## rhombohedral Br6Pb2Sr (R-3m)
r2SCAN+rVV10 results
calculated min. direct gap: 3.00 eV
calculated E_g (with SOC): 2.31 eV

## MgRuGe4 (I4/mcm)
r2SCAN meta-GGA results
mean imaginary part of the interband dielectric function from 800 to 2500 nm: 21